orthorhombic CrCs2I3Br (space group No. 31) was studied in r²SCAN+U, where its average volume per atom equals 51.1 Å³/atom. Within r²SCAN+rVV10, CsPd4Sb2 (space group Cmmm) is found to have an average volume per atom of 24.2 Å³/atom. Within r2SCAN meta-GGA, cubic SnTa6Ge (space group No. 200) (spin-paired calculation) is found to have an average volume per atom of 17.8 Å³/atom. Within HSE06 hybrid DFT, tetragonal W2AcRbO8 (space group No. 82) is found to have an average volume per atom of 16.3 Å³/atom. ZrSe (space group P63/mmc) (no spin) was studied in r2SCAN meta-GGA, where its average volume per atom equals 20.4 Å³/atom. Ta2RhIrSn2 (space group P-4m2) was studied in r²SCAN+rVV10, where its average volume per atom equals 19.4 Å³/atom. orthorhombic Au3Mn4Li2 (space group No. 39) was studied in r2SCAN meta-GGA, where its average volume per atom equals 15.6 Å³/atom. Within r²SCAN+rVV10, LiClO4·H2O (space group P1) is found to have an average volume per atom of 11.6 Å³/atom. rhombohedral Be3AgS4 (space group No. 160) was studied in r²SCAN+rVV10, where its average volume per atom equals 15.9 Å³/atom. LiAg2TaTe4 (space group I222) was studied in r²SCAN+rVV10, where its average volume per atom equals 29.0 Å³/atom. tetragonal SnMgSm (space group No. 129) was studied in r2SCAN meta-GGA, where its average volume per atom equals 26.4 Å³/atom. Within r²SCAN+rVV10, inverse spinel copper cobaltite (space group No. 74) is found to have an average volume per atom of 9.5 Å³/atom.